monoclinic ZrO$_2$, $\mathrm{Al_{Zr}}$-$\mathrm{v_{O}}$ complex, +2 charge state, spin-1/2, at the O site with 3 Zr neighbors at an average distance of 2.09 Å, near-C1 symmetry by PBEsol on HSE06 geometries -> spin population summed over all Al atoms -0.01 electrons, spin population summed over all O atoms 1.02 electrons, spin population summed over all Zr atoms -0.01 electrons
Al–N bond oxidation in Al(OH)$_2$(H$_2$O)-NH$_2$ (AlN cluster model) by aqueous Br$_2$, reactants plus 3 explicit H2O, etchant conc. 1 M, multistep oxidative route by ωB97M-V/SMD//B3LYP-D4 (remark: this method missed its lab check; the change with temperature is unreliable; the metal has fewer neighbors than in many solids, so may react far more easily than its film; the metal may hold too few waters; ωB97M-V's barriers on metals are below measured ones) -> Gibbs energy of activation at 80 °C taken as the largest increase from the reactants or any preceding minimum 111.6 kJ/mol, log10 of the per-bond transition state theory rate in s⁻¹ at 80 °C in 1 M etchant -3.6
ScN in Fm-3m, No. 225, fully relaxed (111)[11-2] shear deformation by DFT (r2SCAN) (remark: past the first instability in r2SCAN) -> E$_{strain}$ at shear strain γ = 52.5% 1132.0 meV per atom
zircon-type ZrSiO$_4$, $\mathrm{P_{Si}}$-$\mathrm{v_{Zr}}$ complex, net charge -1 e by DFT (r2SCAN) -> net Bader charge of one silicon atom located 3.3 Å from the centre of the defect 3.17 e, net Bader charge of one oxygen atom located 3.6 Å from the centre of the defect -0.84 e, net Bader charge of one oxygen atom located 4.0 Å from the centre of the defect -1.46 e, net Bader charge of one zirconium atom located 4.4 Å from the centre of the defect 2.74 e, net Bader charge of one silicon atom located 4.4 Å from the centre of the defect 3.17 e, net Bader charge of one zirconium atom located 4.5 Å from the centre of the defect 2.75 e
glassy GeSe$_2$, one N2 molecule by r²SCAN+rVV10 (remark: not checked against measurements; a learned potential made the glass; in some cells counted from a lower form of the glass) -> E$_{sol}$ (most stable site, vs. free gas, < 0 if bound, median of 5 cells) -0.20 eV, dissolution energy at the most favorable site including zero-point energy (referenced to the free gas, negative for binding, median across 5 cells) -0.17 eV
non-crystalline In–Ga–Zn oxide with [In]:[Ga]:[Zn] = 10:1:1, H that isn't a hydroxyl's at an O vacancy holding one H (charge 0; with one electron trapped on metals) by LAK on r²SCAN geometries (remark: not checked against measurements; a learned potential made the glass; such forms are almost never the stable ones; most sites may ionize in a larger cell; some sites have a separate and much higher structure than the next lower charge's) -> site-averaged isotropic hyperfine constant of ¹H (6 sites) 71 MHz, ¹H hyperfine Fermi contact term (minimum over 6 sites) 10 MHz, max. a$_{iso}$(¹H) over 6 sites 277 MHz, 1σ dispersion in the isotropic part of the ¹H hyperfine tensor over 6 sites 102 MHz
free-standing single-layer graphene, one impact of a neutral 25 eV Ne atom, incident along the normal, aimed at a point 0.1 Å from the highest C atom, on a line that passes 0.10 Å from C at the top and 1.36 Å from C at the top, slab at 0 K, depths below the host's highest atom, negative above it by r²SCAN molecular dynamics (remark: one trajectory, not a mean) -> projectile KE after 51.8 fs 1.82 eV
amorphous Ga-Zn mixed oxide with a molar Ga-to-Zn ratio of 5:1, O atom (bonded to 3 Ga at 1.83 to 1.95 Å) (the 3rd highest in coupling of 3 such), melt-quench model no. 4, without defects by DFT (r2SCAN) (remark: such values missed their lab check; a learned potential made the glass) -> nuclear quadrupole coupling constant C_Q of ¹⁷O 3.99 MHz, η$_Q$ 0.88
Si$_2$Cl$_6$ on the (101) surface of α-cristobalite SiO$_2$ carrying 4.9 F atoms per nm², undissociated, 0.61 molecules/nm² by r²SCAN+rVV10 -> d$_{min}$(Si_ads···F_surf), nonbonded 3.24 Å, largest Δr(Si–Si) upon adsorption 0.031 Å, largest change in Si-Cl bond length on adsorption 0.012 Å
breakdown of Al(C$_2$H$_5$)$_3$Cl already adsorbed on Al/Ru-terminated RuAl(110) into Al(C$_2$H$_5$)$_2$Cl* and C$_2$H$_5$* by harmonic transition-state theory on optB88-vdW//rev-vdW-DF2 (remark: the same calculation in rev-vdW-DF2 missed its lab check on barriers; a bond is so stretched that an adsorbate may be little more than its pieces) -> log10 k$_{fwd}$ (s⁻¹) at 200 °C 9.8, log10 k$_{fwd}$ (s⁻¹) at 300 °C 10.3, log10 k$_{fwd}$ (s⁻¹) at 400 °C 10.7
formation of AlH(CH$_2$)(CH$_3$) and CHF$_3$ from AlH(CH$_3$)$_2$ and CF$_3$ via gas-phase abstraction by PBE0-D3(BJ)//ωB97X-D3(BJ) (remark: the same calculation in ωB97M-V missed its lab check on activation energies) -> enthalpic barrier at 298 K from infinitely separated reactants along the doublet reaction path 22.5 kJ/mol
α-Al2O3 in R-3c, Hf on Al's site next to interstitial H, charge -1, spin 1/2, about C1 symmetry, nucleus: Al with 6 O at 1.83 to 1.98 Å, 3.66 Å from the atom with the most spin by r²SCAN on HSE06 geometries (remark: the isotropic part lacks core polarization) -> a$_{iso}$(²⁷Al) 25.1 MHz, ²⁷Al dipolar hyperfine coupling b (A$_∥$ = a$_{iso}$ + 2b) 0.87 MHz
gaseous Cr(CO)6, name: hexacarbonylchromium by r²SCAN-D4//ωB97X-D3(BJ) -> adiabatic electron affinity (EA_a) 0.81 eV
ordered ZnSe$_{0.25}$S$_{0.75}$ in P-43m, No. 215, $\mathrm{Ge_{S}}$ defect, chemically ordered alloy by r²SCAN with HSE06 band edges (remark: the host's gap may be too narrow) -> (+1/0) charge transition level above the VBM 0.84 eV, (+1/0) charge transition level below the CBM 2.19 eV, (0/-1) charge transition level above the VBM 1.83 eV, (0/-1) charge transition level below the CBM 1.21 eV, (-1/-2) charge transition level above the VBM 2.52 eV, (-1/-2) charge transition level below the CBM 0.51 eV
tetragonal TiSrO$_3$ in I4/mcm, No. 140, $\mathrm{Ag_{Ti}}$ defect, charge 0, spin 1/2, about C1 symmetry, nucleus: O with 1 Ti at 1.87 Å, 1 Ag at 2.10 Å and 3 Sr at 2.57 to 2.78 Å, 2.1 Å from the atom with the most spin by hybrid DFT (HSE06) (remark: this charge is never the stable one; some of the distortion may be the host's own) -> atomic p spin population ρ$_p$ (PAW sphere) 0.188 electrons
NH$_2$ adsorbed on the Mo(110) surface precovered with 1.8 × 10^14 CH$_2$CHCHCH$_2$/cm², 1.12 nm² of surface per periodic cell by rev-vdW-DF2 (remark: the layer has a lower arrangement that the search missed) -> sum of net atomic Bader charges over the adsorbate -0.53 e, adsorbate-induced work function change -0.18 eV, largest harmonic frequency of the adsorbed species 3388 1/cm
non-crystalline Ga$_2$O$_3$, Ga atom (bonded to 4 O; 3.61 Å from the defect) at an O vacancy (charge 0; the missing O was bonded to 3 Ga; nearest metals Ga at 1.4 Å, Ga at 1.6 Å, Ga at 2.3 Å, Ga at 3.1 Å and Ga at 3.6 Å) by HSE06 on r²SCAN geometries (remark: such values missed their lab check; a learned potential made the glass) -> C_Q(⁷¹Ga) 18.5 MHz
Rh(100) with adsorbed CH$_4$ by optB88-vdW//rev-vdW-DF2 (remark: the same calculation in rev-vdW-DF2 missed its lab check on binding energies) -> Gibbs adsorption energy within the harmonic approximation at 200 °C and 10 Pa 0.59 eV, Gibbs adsorption energy within the harmonic approximation at 300 °C and 10 Pa 0.74 eV, Gibbs adsorption energy within the harmonic approximation at 400 °C and 10 Pa 0.89 eV
the gas-phase protolysis MoCl4 + CH3CH2OH → Mo(CH3CH2O)Cl3 + HCl by ωB97M-V//ωB97X-D3(BJ) (remark: this method missed its lab check on activation energies; the saddle lies below the separated products) -> 298 K activation enthalpy for the triplet channel measured from the separated-reactant asymptote -11.0 kJ/mol
gaseous Cu(OH)(iPr-amd)⁻, singlet, rearranged, anion of: (N,N'-diisopropylacetamidinato)(hydroxo)copper by ωB97X-D3(BJ) -> stockholder (Hirshfeld) charge on Cu 0.24 e
WSi$_2$ in I4/mmm, No. 139, $\mathrm{K_{Si}}$ defect by PBEsol on r²SCAN geometries (remark: not checked against measurements; may not be converged with the cell's size) -> heat of solution of potassium (references: bulk K and bulk Si) 6.95 eV
GaAs, $\mathrm{Ga_{As}}$-$\mathrm{v_{As}}$ complex, charge +1, atom: Ga with 3 As at 2.40 to 2.41 Å, 3.6 Å from the defect by DFT (r2SCAN) -> net Bader charge on Ga in the ground state 0.59 e, Δq$_{Bader}$(Ga) relative to the pristine bulk -0.08 e
non-crystalline In–Ga–Zn oxide with [In]:[Ga]:[Zn] = 1:3:6, O atom (bonded to 2 Ga and 1 Zn; 3.01 Å from the defect) at an O vacancy (charge +2; the missing O was bonded to 2 Ga and 1 Zn; nearest metals Ga at 2.0 Å, Zn at 2.5 Å, Zn at 3.1 Å, Ga at 3.2 Å and Zn at 3.4 Å) by DFT (r2SCAN) (remark: not checked against measurements; a learned potential made the glass; includes a lasting rearrangement of the glass; without the cell's charged background, about 0.2 eV higher per unit of positive charge; with the core hole its sign may differ) -> initial-state O 1s core-level shift (CLS) from the mean O binding energy in the defect-free film 0.04 eV, O 1s binding energy shift in the initial-state approximation, relative to the same atom without the defect 0.16 eV
aqueous conversion of [As(C3H2O4)(OH)2]⁻ (seesaw, singlet, ligand bound by 2 carboxyl O) to [As(C3H2O4)(OH)2]⁻ (trigonal pyramidal, singlet, ligand bound by 1 carboxyl O), ligand, in any protonation state: malonate by r²SCAN-D4/SMD//B3LYP-D4 with no outer waters (remark: not checked against measurements) -> standard free energy change ΔG° at 25 °C 8.0 kJ/mol